a mean-field microkinetic model on RPBE//rev-vdW-DF2 (worse than guessing on published processes) run on thermal ALD of Ir on Ir(211) from Ir(MeCp)(cod), then H2O, doses: 10 Pa for 2 s then 100 Pa for 10 s, with 5 s purges, cod: 1,5-cyclooctadiene (remark: this model missed its lab check; every site acts as a step edge in the model; the precursor already loosens a ligand as it lands; the model has no sink for the precursor's carbon, so any that stays limits growth; no growth of Ir, with solid C favoured; that may be false, as this functional puts deposition too far uphill; not yet steady) finished: net Ir growth per cycle (200 °C) = 0.00 atoms/nm²
RPBE//r2SCAN+rVV10 run on clean (111) facet of Cu, H2 adsorbed on a full inhibitor layer of HCOOH (bound by HCOOH → CHO2* + ½ H2; 6.7 per nm²), lateral cell area: 1.48 nm² (remark: r2SCAN+rVV10 missed its lab check on layers' densities and losses) finished: molecular adsorption energy (negative if bound) = 0.02 eV
transition-state theory on optB88-vdW//r2SCAN+rVV10 run on methylated amorphous SiO2 (a model of SiOCH), with 2.8 Si-CH3 and 1.4 OH per nm², reaction O-H* + SiCl4 → O-SiCl3* + HCl, 1.45 nm² cell, gas at 10 Pa (remark: r2SCAN+rVV10 missed its lab check on sticking probabilities; one patch of a glass that a learned potential made; the slab may have a lower form) finished: log10 of the net rate per site in s⁻¹, ignoring competing reactions (150 °C) = -5.7, log10 of the net rate per site in s⁻¹, ignoring competing reactions (250 °C) = -4.7, log10 of the net rate per site in s⁻¹, ignoring competing reactions (350 °C) = -4.0, log10 of the net rate per site in s⁻¹, ignoring competing reactions (450 °C) = -3.5
r2SCAN ΔSCF run on amorphous indium gallium zinc oxide with an atomic ratio of In:Ga:Zn = 1:3:2, O atom (of a hydroxyl; neighbours Ga at 1.96 Å (which has 4 O), Zn at 1.99 Å (4 O), Zn at 2.14 Å (4 O); H at 1.017 Å; 1.02 Å from the defect) at interstitial H (charge -1; as a hydroxyl; nearest metals Ga at 2.4 Å, Zn at 2.5 Å, Zn at 2.5 Å, Zn at 2.7 Å and Ga at 2.7 Å) (remark: a learned potential made the glass; metals trap two of the electrons, and in HSE06 such forms are almost never as stable as charge +1; includes a lasting rearrangement of the glass; without the cell's charged background, about 0.2 eV higher per unit of positive charge) finished: core-level O 1s binding-energy shift (relative to its element's mean in the defect-free film) = 1.62 eV